Computed values

Compound	Space group	Method	Remark	Result
BaAg2SnS4	I222	r2SCANh	without LO-TO splitting	highest-frequency Γ mode without LO–TO splitting 356 cm^-1
Li2CuO2	Immm	r²SCAN	-	K0 100 GPa
Nb₄InC₂As	P6̄m2	r2SCAN, from the optical spectrum	-	free-carrier plasma energy 4.14 eV
CsCl-type ScCo(221) surface	-	r²SCAN	-	WF 3.48 eV